An O atom (bonded to 3 In and 1 Ga; 3.66 Å from the defect) at interstitial H (charge +1; as a hydroxyl; nearest metals In at 2.6 Å, In at 2.6 Å, In at 2.7 Å, Ga at 2.8 Å and Ga at 2.8 Å) in amorphous InGaZnO4 of low density (5.53 g/cm³) was studied in r²SCAN (remark: such values missed their lab check; a learned potential made the glass; includes a lasting rearrangement of the glass), where its quadrupole coupling C_Q of ¹⁷O equals -1.66 MHz and its field-gradient asymmetry η equals 0.49. Within HSE06 on r2SCAN geometries, an O atom (bonded to 2 Ga and 1 Zn at 1.84 to 2.02 Å) in amorphous mixed oxide of indium, gallium and zinc in the atomic proportions 1:1:4 (defect-free quenched configuration #4) (remark: such values missed their lab check; a learned potential made the glass) is found to have a quadrupole coupling C_Q of ¹⁷O of 3.88 MHz. Within r²SCAN, an O atom (bonded to 2 In and 2 Zn; 2.80 Å from the defect) at interstitial H (charge +1; as a hydroxyl; nearest metals Zn at 2.3 Å, Ga at 2.4 Å, Zn at 2.9 Å, Zn at 3.0 Å and In at 3.0 Å) in amorphous mixed oxide of indium, gallium and zinc in the atomic proportions 2:1:1 (remark: such values missed their lab check; a learned potential made the glass; the structure isn't a minimum in HSE06) is found to have a quadrupole coupling C_Q of ¹⁷O of -1.87 MHz and a field-gradient asymmetry η of 0.89. An O atom (bonded to 1 In and 2 Ga; 3.55 Å from the defect) at interstitial H (charge -1; as a hydroxyl; nearest metals Zn at 2.4 Å, Zn at 2.5 Å, Ga at 2.8 Å, Ga at 2.9 Å and Zn at 2.9 Å) in amorphous mixed oxide of indium, gallium and zinc in the atomic proportions 1:3:6 was studied in HSE06 on r2SCAN geometries (remark: such values missed their lab check; a learned potential made the glass; it may ionize in a larger cell; metals trap two of the electrons, and in HSE06 such forms are almost never as stable as charge +1), where its quadrupole coupling C_Q of ¹⁷O equals 6.49 MHz. Within HSE06 on r2SCAN geometries, an O atom (bonded to 2 In and 1 Ga at 1.84 to 2.16 Å) in amorphous mixed oxide of indium, gallium and zinc in the atomic proportions 5:1:6 (defect-free quenched configuration #4) (remark: such values missed their lab check; a learned potential made the glass) is found to have a quadrupole coupling C_Q of ¹⁷O of 5.33 MHz. An O atom (bonded to 2 In, 1 Ga and 1 Zn; 3.60 Å from the defect) at an O vacancy (charge 0; the missing O was bonded to 3 In and 1 Zn; nearest metals In at 1.7 Å, In at 1.8 Å, In at 2.7 Å, Zn at 2.7 Å and In at 3.6 Å) in amorphous mixed oxide of indium, gallium and zinc in the atomic proportions 5:1:3 was studied in LAK on r2SCAN geometries (remark: such values missed their lab check; a learned potential made the glass), where its quadrupole coupling C_Q of ¹⁷O equals 1.66 MHz. An O atom (bonded to 5 In; to 4 In without the defect; 2.51 Å from the defect) at an O vacancy holding one H (charge +1; as H on metal; the missing O was bonded to 4 In; nearest metals In at 1.8 Å, In at 2.6 Å, In at 2.6 Å, In at 3.6 Å and In at 3.6 Å) in In₂O₃ with an amorphous structure was studied in HSE06 on r2SCAN geometries (remark: such values missed their lab check; a learned potential made the glass; includes a lasting rearrangement of the glass), where its quadrupole coupling C_Q of ¹⁷O equals 2.98 MHz. An O atom (bonded to 2 In and 1 Zn; to 2 In and 2 Zn without the defect; 2.80 Å from the defect) at an O vacancy holding two H (charge 0; as two H on metals; the missing O was bonded to 1 In, 1 Ga and 2 Zn; nearest metals In at 1.9 Å, Zn at 2.4 Å, Zn at 2.4 Å, Ga at 2.7 Å and Zn at 3.4 Å) in amorphous mixed oxide of indium, gallium and zinc in the atomic proportions 1:1:2 was studied in HSE06 on r2SCAN geometries (remark: such values missed their lab check; a learned potential made the glass; includes a lasting rearrangement of the glass), where its quadrupole coupling C_Q of ¹⁷O equals 3.64 MHz.